Computed values

(11-20) 4H-SiC with a nitrided SiO2 dielectric, C atom (bonded to 1 H at 1.11 Å and 3 Si at 1.94 to 1.98 Å; bonded to the added H; 3.8 Å into the 4H-SiC from the interface) at interstitial H (charge +1; 4.8 Å into the 4H-SiC from the interface) in a stack by PBEsol ΔSCF on HSE06 geometries (remark: atoms' shifts narrowly missed their lab check; one small model of the interface) → C 1s CLS vs. the mean BE inside defect-free 4H-SiC 1.49 eV, C 1s initial-state shift with respect to the average binding energy in the interior of the 4H-SiC without the defect 1.46 eV, total minus initial-state C 1s core-level shift, both referenced to the mean line inside defect-free 4H-SiC 0.03 eV
single Rh adatom at an A-type step on Rh(111) with Sn in every other edge site by transition-state theory on RPBE with PBEsol's prefactor (remark: the same calculation in r2SCAN+rVV10 missed its lab check on barriers; the added element's arrangement is assumed; the prefactor is assumed, and may be tenfold off) → on-terrace surface-diffusion hopping rate per path at 25 °C 3.5e+10 s⁻¹, on-terrace surface-diffusion hopping rate per path at 100 °C 9.1e+10 s⁻¹
N/InP(110) with 4.1 N atoms nm⁻² adsorbed on the originally clean surface, 1.47 nm² surface cell by r²SCAN+rVV10 (remark: a rebuilt layer, which a real surface needn't reach) → average Bader charge before modification on lifted surface P bonded to 4 added N -0.96 e, mean q_Bader(P) after modification, lifted surface P bonded to 4 added N atoms 3.55 e
a-InGaZnO (In:Ga:Zn = 3:2:1), O atom (bonded to 3 In and 1 Ga; 3.06 Å from the defect) at an O vacancy (charge 0; the missing O was bonded to 2 In and 1 Ga; nearest metals In at 1.7 Å, In at 1.9 Å, Ga at 2.6 Å, Ga at 3.1 Å and Ga at 3.4 Å) by LAK on r²SCAN geometries (remark: such values missed their lab check; a learned potential made the glass) → oxygen-17 quadrupolar coupling C_Q 3.52 MHz